First-principles data

- Ce2RuAlO6 (space group P4/mmm, no. 123): PET-OMat-S (machine-learned potential) volume 11.6 Å³ per atom
- Cs2FCl (space group P4/mbm, no. 127): SevenNet-0 (machine-learned potential) energy of formation -2.24 eV per atom
- ZrWCu6 (space group Pmm2, no. 25): MACE-MPA-0 (machine-learned potential) lowest optical phonon at the zone centre (negative if imaginary) 95.70 cm⁻¹
- InGa3Se3S (space group P3m1): r2SCAN+rVV10 lowest optical phonon at the zone centre (negative if imaginary) 19.03 cm⁻¹
- SiGe5N8 (space group Cc, no. 9), -0.8% biaxial strain in the (001) plane: GGA-PBEsol energy relative to the unstrained cell 1.762 meV/atom, mean in-plane stress, positive in tension -2.948 GPa
- SnWO5 (space group Pm, no. 6): GGA-PBE mean electron mass 0.47 electron masses
- Cs2PdI2F4 (space group C2/m, no. 12), -0.5% uniaxial strain along [010]: GGA-PBE energy relative to the unstrained cell 0.059 meV/atom, uniaxial stress, positive in tension -0.101 GPa
- NiMn (space group R-3m, no. 166): LDA density 9.444 g/cm³, mean distance to the nearest neighbour 2.399 Å, lattice constant a 2.399 Å, lattice constant c 12.03 Å, mean distance from the Mn site to its 12 nearest neighbours 2.418 Å
- cubic CsGeBr3 (space group Pm-3m, no. 221): LDA hole mass (harmonic mean over directions) 0.056 m_e
- AuGaAl (space group F-43m, no. 216), +3% biaxial strain in the (001) plane: GGA-PBE density of states within about 0.2 eV of the Fermi level 0.303 states/eV per atom, mean Fermi velocity 10.63 10⁵ m/s
- Sn3Si2C3 (space group Amm2, no. 38): GGA-PBE density of states within about 0.2 eV of the Fermi level 0.371 states/eV per atom
- ZrZn (space group Pm-3m, no. 221): optB88-vdW bulk modulus 106 GPa
- SnGe6Si (space group Pm, no. 6): GGA-PBE volume 24.9 Å³ per atom
- ThPd (space group Pnma, no. 62), +0.5% biaxial strain in the (001) plane: r²SCAN density of states within about 0.2 eV of the Fermi level 0.823 states/eV per atom, energy relative to the unstrained cell 0.326 meV/atom, mean in-plane stress, positive in tension 0.358 GPa
- MgZn2S3 (space group Cc), +1.8% shear strain between [001] and [010]: LDA hole mass (harmonic mean over directions) 0.493 m_e, energy relative to the unstrained cell 0.674 meV/atom, shear stress 0.609 GPa
- NdFeAuSi3 (space group P-6m2, no. 187): MACE-MPA-0 (machine-learned potential) (remark: without LO-TO splitting) top optical phonon 408 cm⁻¹